Crystal & Symmetry & Case & Method & Remark & Result & lab value \\
\hline
Sn3S & Pmm2, No. 25 & - & LDA & doubtful & near-Fermi-level density of states (DOS, window half-width ≈ 0.2 eV) 0.401 states/eV per atom; average electron speed at the Fermi level 7.100 10⁵ m/s & - \\
RuCo2Pt5Ni2 & P2/m, No. 10 & - & optB86b-vdW & - & near-Fermi-level density of states (DOS, window half-width ≈ 0.2 eV) 1.269 states/eV per atom; spin polarisation of the electronic states near the Fermi level -36.68 %; largest local magnetic moment (spin contribution) 1.790 Bohr magnetons & - \\
Ge4Si3C & R3m, No. 160 & - & v2-sregTM & - & near-Fermi-level density of states (DOS, window half-width ≈ 0.2 eV) 0.055 states/eV per atom & - \\
PdNiInSn & P4mm, No. 99 & uniaxially strained by -2.4% along [001] & SOGGA & - & near-Fermi-level density of states (DOS, window half-width ≈ 0.2 eV) 0.367 states/eV per atom; average electron speed at the Fermi level 6.649 10⁵ m/s; strain energy 5.547 meV atom⁻¹; stress along the uniaxial loading direction (positive for tension) -4.276 GPa & - \\
CsCl-type MgY & - & - & r2SCAN & - & near-Fermi-level density of states (DOS, window half-width ≈ 0.2 eV) 1.176 states/eV per atom; average electron speed at the Fermi level 3.358 10⁵ m/s; Voigt–Reuss–Hill shear modulus 26.67 GPa; E_VRH 66.52 GPa; elastic stiffness c11 60.00 GPa; elastic stiffness c12 35.71 GPa & shear modulus = 26.8 GPa (Voigt average from measured stiffnesses), C11 = 53.3 GPa, C12 = 36.4 GPa \\
hexagonal C40 titanium disilicide & - & biaxially strained by -2% in the (10-10) plane & r²SCAN+D3(BJ) & - & near-Fermi-level density of states (DOS, window half-width ≈ 0.2 eV) 0.357 states/eV per atom; strain energy 15.47 meV atom⁻¹; mean in-plane stress σ_∥ (positive = tensile) -9.416 GPa & - \\
Mg2AgAl & P63/mmc, No. 194 & - & WC & - & near-Fermi-level density of states (DOS, window half-width ≈ 0.2 eV) 0.296 states/eV per atom & - \\
Cu3HgTe4 & P-43m, No. 215 & - & MVS & - & near-Fermi-level density of states (DOS, window half-width ≈ 0.2 eV) 0.591 states/eV per atom & - \\
Cu5Ni4 & I4/mmm & - & PBEsol & - & near-Fermi-level density of states (DOS, window half-width ≈ 0.2 eV) 1.107 states/eV per atom; spin polarisation of the electronic states near the Fermi level -26.24 %; largest local magnetic moment (spin contribution) 0.129 Bohr magnetons & - \\
ZrTaCrC & P-6m2, No. 187 & - & PBEsol & - & near-Fermi-level density of states (DOS, window half-width ≈ 0.2 eV) 1.061 states/eV per atom; spin polarisation of the electronic states near the Fermi level -5.18 %; largest local magnetic moment (spin contribution) 0.515 Bohr magnetons & - \\
IrNiCoCu & P3m1, No. 156 & - & revTPSS & - & near-Fermi-level density of states (DOS, window half-width ≈ 0.2 eV) 0.969 states/eV per atom; average electron speed at the Fermi level 3.114 10⁵ m/s; spin polarisation of the electronic states near the Fermi level -38.39 %; largest local magnetic moment (spin contribution) 1.868 Bohr magnetons & - \\
Ta2Ag & Fmmm, No. 69 & - & PBEsol & - & near-Fermi-level density of states (DOS, window half-width ≈ 0.2 eV) 0.671 states/eV per atom; average electron speed at the Fermi level 4.559 10⁵ m/s; Voigt–Reuss–Hill shear modulus 59.50 GPa; E_VRH 160.6 GPa; Voigt-Reuss-Hill Poisson ratio ν_VRH 0.349; longitudinal sound speed in the polycrystalline material 4.129 km s⁻¹ & - \\
Ni5Ag4 & I4/m, No. 87 & - & PBEsol & - & near-Fermi-level density of states (DOS, window half-width ≈ 0.2 eV) 1.242 states/eV per atom; spin polarisation of the electronic states near the Fermi level -54.24 %; largest local magnetic moment (spin contribution) 0.520 Bohr magnetons & - \\
MnCr2SiSe6 & R3, No. 146 & biaxially strained by -1% in the (0001) plane & LDA & - & near-Fermi-level density of states (DOS, window half-width ≈ 0.2 eV) 0.365 states/eV per atom; spin polarisation of the electronic states near the Fermi level 28.34 %; largest local magnetic moment (spin contribution) 4.165 Bohr magnetons & - \\
CeNi & Cmcm, No. 63 & - & HSE06 & - & near-Fermi-level density of states (DOS, window half-width ≈ 0.2 eV) 0.742 states/eV per atom; average electron speed at the Fermi level 2.938 10⁵ m/s & - \\
CoSi2 & C2/m & - & r2SCAN & - & near-Fermi-level density of states (DOS, window half-width ≈ 0.2 eV) 0.385 states/eV per atom; Voigt–Reuss–Hill shear modulus 80.90 GPa; E_VRH 210.1 GPa; Voigt-Reuss-Hill Poisson ratio ν_VRH 0.299; longitudinal sound speed in the polycrystalline material 7.415 km s⁻¹; polycrystalline shear wave velocity 3.973 km s⁻¹ & CoSi2 (Fm-3m): Young's modulus = 160 GPa \\
CuPb5 & P4/mmm & - & BEEF-vdW & - & near-Fermi-level density of states (DOS, window half-width ≈ 0.2 eV) 0.460 states/eV per atom & - \\
Ru9Al & P-6m2 & - & r2SCAN & - & near-Fermi-level density of states (DOS, window half-width ≈ 0.2 eV) 0.767 states/eV per atom & - \\
Cr3Re4 & I4/mmm & - & PBEsol & - & near-Fermi-level density of states (DOS, window half-width ≈ 0.2 eV) 1.099 states/eV per atom & - \\
CoPd2Cu4 & R3m, No. 160 & - & PBEsol & - & near-Fermi-level density of states (DOS, window half-width ≈ 0.2 eV) 0.660 states/eV per atom; spin polarisation of the electronic states near the Fermi level -43.77 %; largest local magnetic moment (spin contribution) 1.726 Bohr magnetons & - \\
CaScIrPt & Amm2, No. 38 & - & rVV10 & doubtful & near-Fermi-level density of states (DOS, window half-width ≈ 0.2 eV) 0.390 states/eV per atom; average electron speed at the Fermi level 4.657 10⁵ m/s & - \\
Au3Ag4 & I4/mmm, No. 139 & - & LDA & - & near-Fermi-level density of states (DOS, window half-width ≈ 0.2 eV) 0.272 states/eV per atom & - \\
RbAg3I6 & Cmmm, No. 65 & external pressure of 6 GPa & MS-PBEl & - & near-Fermi-level density of states (DOS, window half-width ≈ 0.2 eV) 0.440 states/eV per atom & - \\
ZnGa3 & P4/mmm, No. 123 & +1.5% [110] uniaxial strain, lateral dimensions fixed & WC & - & near-Fermi-level density of states (DOS, window half-width ≈ 0.2 eV) 0.407 states/eV per atom; average electron speed at the Fermi level 11.58 10⁵ m/s & - \\
B2 IrAl & - & - & LDA & - & near-Fermi-level density of states (DOS, window half-width ≈ 0.2 eV) 0.251 states/eV per atom & - \\
Ir3Zn4 & R-3m & - & AM05 & - & near-Fermi-level density of states (DOS, window half-width ≈ 0.2 eV) 0.682 states/eV per atom & - \\
WTa5Al2 & P-4m2, No. 115 & - & rMS-RPBEl & doubtful: the average over energy may be far from the value at the Fermi level itself, and can even change the other way & near-Fermi-level density of states (DOS, window half-width ≈ 0.2 eV) 1.281 states/eV per atom & - \\
RhRu6 & R-3m & - & PBEsol & - & near-Fermi-level density of states (DOS, window half-width ≈ 0.2 eV) 1.050 states/eV per atom; Voigt–Reuss–Hill shear modulus 205.2 GPa; E_VRH 511.3 GPa; elastic stiffness c11 647.9 GPa; elastic stiffness c12 200.2 GPa; elastic stiffness c13 160.9 GPa & - \\
Y3GeN & Pm-3m, No. 221 & - & r2SCAN & - & near-Fermi-level density of states (DOS, window half-width ≈ 0.2 eV) 0.543 states/eV per atom & - \\
CrVTiN3 & P3m1, No. 156 & - & PBEsol+SOC & not the ground state & near-Fermi-level density of states (DOS, window half-width ≈ 0.2 eV) 0.571 states/eV per atom; largest local magnetic moment (spin contribution) 2.168 Bohr magnetons; maximum absolute local orbital moment 0.023 Bohr magnetons & - \\
NaCl-type gallium monotelluride & - & - & AM05 & - & near-Fermi-level density of states (DOS, window half-width ≈ 0.2 eV) 0.384 states/eV per atom; average electron speed at the Fermi level 11.83 10⁵ m/s & - \\
MgCdZn2Te4 & I-4m2, No. 119 & - & TPSS & - & near-Fermi-level density of states (DOS, window half-width ≈ 0.2 eV) 0.446 states/eV per atom & - \\